Simulation summary

When HfTi2SSe5 (P3m1) is calculated with HSE06+D3(BJ) (remark: doubtful), the calculated VBM–CBM gap is 0.23 eV.
We ran MS0 on Hf3Si5 (#189) and found that its density of states within about 0.2 eV of the Fermi energy is 0.449 states/eV per atom.
When LaMoN2 (#123) is calculated with PET-OMat-S (machine-learned potential), the G_VRH is 114.4 GPa, the VRH-averaged elastic modulus E is 282.3 GPa, the C11 is 480.0 GPa, the C12 is 146.7 GPa, the C13 is 80.68 GPa and the C33 is 194.0 GPa.
When Ca2YMg3 (P4/mmm) is calculated with MS-B86bl, the density of states within about 0.2 eV of the Fermi energy is 0.987 states/eV per atom.
We ran PET-OMAD-S (machine-learned potential) on HfCuAl (#71) (remark: without LO-TO splitting) and found that its highest optical phonon frequency at Γ is 377 cm⁻¹.
We ran DFT (r2SCAN) on ZrTiNSe (#187) and found that its basal-plane ρe-ph at room temperature is 26.43 μΩ cm, its c-axis resistivity due to electron-phonon scattering at room temperature is 46.25 μΩ cm, its λe-ph is 0.471 and its conduction-electron mean free path at room temperature is 5.019 nm.
We ran DFT (r2SCAN) on Be2Al2Si2P5N (#1) (-3.6% uniaxial strain along [100], other dimensions held) (remark: doubtful) and found that its ε(0) is 11.3.
When Ba2SrAl2O6 (C2/m) is calculated with DFT-PBEsol (remark: doubtful), the directionally averaged hole effective mass (harmonic mean) is 2.676 m₀.
When Y4Rh3Pd (P4/mmm) is calculated with hybrid DFT (HSE06), the formation energy is -1.03 eV/atom.
We ran DFT-PBEsol on IrCu (#221) and found that its formation energy is 0.32 eV/atom.
When SrCaAu2Zn (#44) is calculated with r2SCAN+rVV10, the formation energy is -0.63 eV/atom.
We ran DFT (r2SCAN) on Cd2HgZn3S6 (#156) and found that its lattice parameter a is 3.968 Å, its c-axis length is 19.75 Å, its crystallographic density Dx is 5.018 g cm⁻³ and its ⟨dNN⟩ is 2.397 Å.
We ran DFT (r2SCAN) on SnZrI6 (#148) and found that its crystallographic density Dx is 4.901 g cm⁻³, its ⟨dNN⟩ is 2.912 Å, its lattice parameter a is 7.469 Å, its c-axis length is 20.43 Å and its I-site bond distance averaged over the first neighbor shell is 2.874 Å.
When KHCl2 (#166) is calculated with r2SCAN+D3(BJ), the volume per atom is 30.0 Å³/atom.
We ran DFT (r2SCAN) on AgAlSn (#216) and found that its crystallographic density Dx is 6.415 g cm⁻³, its ⟨dNN⟩ is 2.773 Å, its lattice parameter a is 6.403 Å and its mean bond length between the Ag site and its 8 nearest neighbours is 2.773 Å.
We ran DFT-PBEsol on HfZrGe2O8 (#82) and found that its C33 is 330.4 GPa, its C44 is 76.23 GPa, its Hill-averaged Poisson ratio is 0.319, its polycrystalline longitudinal sound velocity is 6.962 km s⁻¹, its transverse sound velocity vt of the polycrystalline aggregate is 3.590 km s⁻¹ and its θD from the mean sound velocity is 549.3 K.
We ran HSE06+D3 on 1T-hafnium(IV) sulfide (#164) (at 8 GPa) and found that its volume per atom is 19.2 Å³/atom.
We ran BEEF-vdW on InGaSTe (P-3m1) and found that its lowest zone-center optical phonon frequency (negative if imaginary) is 16.94 cm⁻¹.
When Pb5SSe3Te (#160) is calculated with TM (remark: doubtful: it includes the strain energy of another functional's geometry), the formation energy is -0.53 eV/atom.
We ran DFT (r2SCAN) on K2CaZn2Te4 (#12) and found that its ε(0) is 11.0.
We ran DFT-PBEsol on KRhTe2 (#12) and found that its volume per atom is 27.4 Å³/atom.
When Cs3Ag2Cl2Br3 (#139) (+2% uniaxial strain along [110]) is calculated with r2SCAN+SOC, the total energy per atom referenced to zero strain is 1.453 meV per atom and the σ_uniaxial (tensile > 0) is 0.606 GPa.
We ran WC on Mn2Bi (#129) (remark: not the ground state) and found that its net spin moment is 1.57 μB/atom.
We ran MACE-MPA-0 (machine-learned potential) on Hf2FeZn3 (#166) and found that its formation energy is -0.17 eV/atom.
When KRbTiF4Cl2 (#8) is calculated with DFT-PBEsol, the G_VRH is 8.35 GPa, the VRH-averaged elastic modulus E is 21.49 GPa, the highest zone-center phonon frequency of the computed cell is 589.1 cm⁻¹, the ΔE_mix vs. C2/m Rb2TiF4Cl2 and C2/m K2TiF4Cl2 is 2.269 meV per atom, the Hill-averaged Poisson ratio is 0.287 and the polycrystalline longitudinal sound velocity is 3.099 km s⁻¹.
We ran DFT (LDA) on α-ditantalum carbide (#164) (+1.6% biaxial strain in the (11-20) plane, other dimensions held) and found that its density of states within about 0.2 eV of the Fermi energy is 0.246 states/eV per atom, its total energy per atom referenced to zero strain is 13.93 meV per atom and its mean in-plane normal stress in the tension-positive convention is 9.994 GPa.
We ran PET-OMat-S (machine-learned potential) on Mg2Hg2S3Se (#160) and found that its volume per atom is 25.8 Å³/atom.
When In2AlP2As (#156) is calculated with GFN1-xTB (tight binding), the G_VRH is 21.59 GPa, the VRH-averaged elastic modulus E is 58.24 GPa, the C11 is 101.5 GPa, the C12 is 53.07 GPa, the C13 is 44.36 GPa and the C33 is 92.28 GPa.
We ran DFT (r2SCAN) on YAlO3 (yttrium monoaluminate) (#62) (at 9 GPa) and found that its ε(0) is 15.2. In experiments on YAlO3 (Pnma) at ambient pressure, the static permittivity is 16 (298 K).
We ran PBEsol on HSE06 bands with spin–orbit coupling on BN (boron nitride) (#216) (+3% shear strain between [110] and [001]) and found that its directionally averaged electron mobility at room temperature is 1171 cm² V⁻¹ s⁻¹ and its direction-averaged hole drift mobility at room temperature is 484.4 cm² V⁻¹ s⁻¹. In the lab, BN (cubic, F-43m) shows a hole mobility of 500 cm²/(V s) (300 K, p-type, acceptor concentration 5e18 cm-3). In the lab, unstrained BN (cubic, F-43m) shows an electron mobility of 200 cm²/(V s) (300 K).
When In3GaP3As (#38) is calculated with PET-MAD-S 1.6 (machine-learned potential), the formation energy is -0.39 eV/atom.
We ran hybrid DFT (HSE06) on Ta3WCo2 (Fmm2) and found that its formation energy is 0.02 eV/atom.